When rhombohedral Co9Ta2Sc [R-3m] is calculated with r2SCAN, the mean atomic volume is 12.8 Å³/atom.
When alpha-O2AuF6 is calculated with HSE06, the calculated band gap E_g is 1.74 eV.
We ran r2SCAN on trigonal AlAg6Y2 [P-3m1] and found that its avg. Bader vol. (Y) is 16.7 Å3, its avg. Bader vol. (Ag) is 22.6 Å3 and its avg. Bader vol. (Al) is 12.6 Å3.
We ran r2SCAN on orthorhombic Al3Ga6Ag [Cmc21] and found that its electronic density of states at the Fermi level N(E_F) is 0.28 per eV per atom.